Computed values

formula & space group & system & functional & remark & result \\
\hline
Ni at the Σ5 (310)[001] symmetric tilt grain boundary in bcc Mo & - & substituting for Mo, 6.37 solute atoms per nm² & r2SCAN & the solute changed the boundary's structure & shortest nickel-molybdenum distance 2.46 Å; Bader charge q$_B$ of the Ni impurity -0.76 e; expansion normal to the boundary relative to the clean boundary -0.50 Å \\
gas-phase reaction RhCp(CO)2 → Rh(CO)2 + Cp & - & - & PBE0-D3(BJ) & - & shortest Rh-C distance to the leaving ligand in the reactant 2.235 Å; longest Rh-C bond length to the leaving ligand in the reactant 2.288 Å; total Wiberg-Mayer bond index to the leaving ligand 0.95; atoms-in-molecules (AIM) charge on the leaving ligand in the reactant -0.19 e; electronic dissociation energy with fragments kept at their geometries in the reactant 416 kJ mol⁻¹ \\
gaseous PtI2 & - & 10 Pa partial pressure, N$_2$ buffer gas at 100 Pa & unimolecular rate theory on PBE0-D3(BJ) & the same calculation in ωB97M-V missed its lab check on main-group rates; spin-orbit coupling is treated only roughly & upper bound on the total one-step unimolecular decomposition rate constant, as log10(k/s⁻¹), at 100 °C -22.9; upper bound on the total one-step unimolecular decomposition rate constant, as log10(k/s⁻¹), at 200 °C -15.9; upper bound on the total one-step unimolecular decomposition rate constant, as log10(k/s⁻¹), at 300 °C -11.4; upper bound on the total one-step unimolecular decomposition rate constant, as log10(k/s⁻¹), at 400 °C -8.3; lower bound on the temperature at which the total one-step unimolecular decomposition rate reaches 0.01 s⁻¹ 780 °C \\
intermediate in the gas-phase exchange of ligands between MoO$_2$I$_2$ and BH$_3$ to give MoH(O)$_2$I and BH$_2$I & - & singlet, whose only reacting bonds are the old Mo-I and the new Mo-H, off the path & r2SCAN-D4//ωB97X-D3(BJ) & not checked against measurements & enthalpy minus the summed enthalpies of the isolated reactants, all at 298 K -100.8 kJ mol⁻¹ \\
one Ne atom on free-standing pristine monolayer 1H-WSe2 & - & at the transition state for passing through & r2SCAN+rVV10 & - & total magnetic moment 0.00 Bohr magnetons \\
rhombohedral (R3m) InGaZnO$_4$ in which 4% of the Zn is replaced by Al ([Al] = 4.9×10²⁰ cm⁻³) & - & ordered uncharged dopants in a crystal with separate gallium and zinc layers, r2SCAN-optimized lattice of the undoped material, spin-orbit effects ignored & LAK on r2SCAN geometries & not checked against measurements & scattering potential of the dopant for conduction electrons (product of cell volume and r.m.s. matrix element, wave vector change 0.50 Å⁻¹, 0.80 eV from the band edge) 24 eV Å³ \\
bixbyite In$_2$O$_3$ & Ia$\bar{3}$, #206 & zirconium-on-indium substitution (Zr$_{In}$), C2 site of the In sublattice, net charge +1, 1x10^20 defects per cm^3, ignoring scattering by free electrons and holes & PBEsol (partly with r2SCAN force constants) + T-matrix and Boltzmann transport & the same calculation in r2SCAN missed its lab check on dopants that give free carriers; the defect's scattering is probably a little low & k$_L$ (T = 200 K) 21.3 W/(m K); k$_L$ (T = 400 K) 9.04 W/(m K); k$_L$ (T = 600 K) 6.00 W/(m K) \\
amorphous In-Ga-Zn oxide (In:Ga:Zn = 1:3:2) & - & Ga atom (bonded to 4 O; 3.77 Å from the defect) at interstitial H (charge -1; as a hydroxyl; nearest metals Zn at 2.5 Å, In at 2.7 Å, Ga at 2.8 Å, In at 2.8 Å and In at 3.0 Å) & HSE06 on r2SCAN geometries & such values missed their lab check; a learned potential made the glass; metals trap two of the electrons, and in HSE06 such forms are almost never as stable as charge +1; includes a lasting rearrangement of the glass & gallium-71 quadrupolar coupling C_Q -24.0 MHz \\